Computed values

| compound | symmetry | case | theory | remark | quadrupole coupling constant C<sub>Q</sub>(²⁷Al) [MHz] | net unpaired spin inside the atomic Voronoi polyhedron [electrons] |
|---|---|---|---|---|---|---|
| corundum (alumina) | - | hydrogen in an interstitial position, charge 0, spin 1/2, about S6 symmetry, nucleus: Al with 6 O at 1.85 to 1.97 Å, 3.66 Å from the atom with the most spin, mean of 6 alike | r2SCAN on HSE06 geometries | this charge is never the stable one | 2.06 | 0.002 |
| w-aluminum nitride | - | interstitial nitrogen, charge +1, spin 1, about Cs symmetry, nucleus: Al with 4 N at 1.84 to 1.89 Å, 1.89 Å from the atom with the most spin, mean of 2 alike | DD-PBE0 on HSE06 geometries | - | 13.2 | 0.027 |
| diamond cubic silicon | Fd-3m, No. 227 | complex formed by a substitutional gallium dopant and a substitutional aluminum dopant, charge -1, spin 1/2, about C3v symmetry, nucleus: Al with 3 Si at 2.41 Å and 1 Ga at 2.60 Å, part of the defect, 2.6 Å from the atom with the most spin | PBEsol on HSE06 geometries | - | 9.82 | 0.201 |
| alpha-quartz SiO2 | P3221 | Al on Si's site next to F on O's site, charge +1, spin 1/2, about C1 symmetry, nucleus: Al with 3 O at 1.65 to 1.72 Å and 1 F at 1.81 Å, part of the defect, 1.72 Å from the atom with the most spin | DD-PBE0 on HSE06 geometries | HSE06, which gave the structure, may spread the hole too far | -19.6 | -0.019 |